Simulation summary

CaAsP (Pm) by HSE06 hybrid DFT (remark: doubtful: it includes the strain energy of another functional's geometry) => ΔH_mix relative to CaAs2 (P21/m) and CaP2 (P21/m) 25.83 meV atom⁻¹